[r2SCAN+U] La₂CoMnO₆ (lanthanum cobalt manganite) [P2₁/c]: valence-band effective DOS at room temperature = 4.9e+19 cm^-3, separation of the two highest valence bands in the VBM spin channel = 0.00 eV, separation of the valence-band edges of the two spin channels = 0.10 eV
[r2SCAN+U] Co₂CuLa₃O₉ [P3̄c1]: K/G = 2.54, longitudinal sound velocity = 6.06 km/s, transverse speed of sound = 3.08 km/s, mean sound velocity vm = 3.45 km/s, Debye temperature θD = 454 K, lower limit of lattice thermal conductivity = 1.3 W/mK